Calculated properties

According to HSE06, the point defect H_i in YMgInS4 (#74) has a (+1/0) thermodynamic transition level above the valence band edge of 1.70 eV and a (+1/0) thermodynamic transition level below the conduction band edge of 0.02 eV. At the PBE0 level, C on N's site next to a vacancy of N in wurtzite AlN (P63mc) shows a (+3/+2) thermodynamic transition level above the valence band edge of 0.50 eV, a (+2/+1) thermodynamic transition level above the valence band edge of 1.80 eV, a (+1/0) thermodynamic transition level above the valence band edge of 1.87 eV, a (0/−1) thermodynamic transition level above the valence band edge of 5.06 eV and a (−1/−2) thermodynamic transition level above the valence band edge of 5.57 eV. According to PBE0, the (C_O–Y_Zr) defect complex in monoclinic ZrO2 (remark: C_O–Y_Zr(+5) may not be converged) has a (+5/+3) thermodynamic transition level above the valence band edge of 2.90 eV. At the DD-RSH-CAM level, O vacancy in CaZrV2O8 (I-4m2) (site 8i at 0.32 0 0.06) (remark: further charges may be stable) shows a (+2/+1) thermodynamic transition level above the valence band edge of 2.91 eV, a (+2/+1) thermodynamic transition level below the conduction band edge of 2.44 eV, a (+1/0) thermodynamic transition level above the valence band edge of 4.83 eV and a (+1/0) thermodynamic transition level below the conduction band edge of 0.52 eV. At the r2SCAN with HSE06 band edges level, the point defect Sr_Y in SrY2O4 (#62) (site 4c at 0.08 0.25 0.39) (remark: further charges may be stable) shows a (0/−1) thermodynamic transition level above the valence band edge of 1.05 eV and a (0/−1) thermodynamic transition level below the conduction band edge of 4.26 eV. At the HSE06 level, the point defect S_In in YIn3S6 (#11) (site 2e at 0.6 0.25 0.17) shows a (+3/+1) thermodynamic transition level above the valence band edge of 0.59 eV, a (+3/+1) thermodynamic transition level below the conduction band edge of 1.39 eV, a (+1/−1) thermodynamic transition level above the valence band edge of 0.81 eV and a (+1/−1) thermodynamic transition level below the conduction band edge of 1.16 eV. According to HSE06, the point defect N_O in Y2(CO3)3 (#199) (site 24c at 0.0 0.37 0.27) has a (0/−1) thermodynamic transition level above the valence band edge of 3.12 eV and a (0/−1) thermodynamic transition level below the conduction band edge of 4.61 eV. At the DD-RSH-CAM level, Te on Ga's site in Ga2TeS2 (Cc) (site 4a at 0 0.07 0) shows a (+3/+2) thermodynamic transition level above the valence band edge of 0.25 eV, a (+3/+2) thermodynamic transition level below the conduction band edge of 2.65 eV, a (+2/+1) thermodynamic transition level above the valence band edge of 0.31 eV, a (+2/+1) thermodynamic transition level below the conduction band edge of 2.59 eV, a (+1/0) thermodynamic transition level above the valence band edge of 1.42 eV and a (+1/0) thermodynamic transition level below the conduction band edge of 1.49 eV. According to PBE0, the point defect Si_Al in corundum (Al2O3) has a (+1/−1) thermodynamic transition level above the valence band edge of 7.43 eV. At the HSE06 level, the point defect F_S in Mg4P6N12S (#217) shows a (+1/0) thermodynamic transition level above the valence band edge of 3.77 eV, a (+1/0) thermodynamic transition level below the conduction band edge of 2.58 eV, a (0/−1) thermodynamic transition level above the valence band edge of 4.27 eV, a (0/−1) thermodynamic transition level below the conduction band edge of 2.08 eV, a (−1/−2) thermodynamic transition level above the valence band edge of 6.20 eV and a (−1/−2) thermodynamic transition level below the conduction band edge of 0.16 eV. At the r2SCAN with HSE06 band edges level, the point defect Va_O in SrLaInO4 (#29) (site 4a at 0.03 0.46 0.78) (remark: further charges may be stable) shows a (+2/+1) thermodynamic transition level above the valence band edge of 2.46 eV, a (+2/+1) thermodynamic transition level below the conduction band edge of 1.85 eV, a (+1/0) thermodynamic transition level above the valence band edge of 2.70 eV and a (+1/0) thermodynamic transition level below the conduction band edge of 1.61 eV. At the HSE06 level, F on O's site in Ba2Nb2O7 (Cmc21) (site 4a at 0 0.3 0.21) shows a (+1/0) thermodynamic transition level above the valence band edge of 3.44 eV and a (+1/0) thermodynamic transition level below the conduction band edge of 0.82 eV.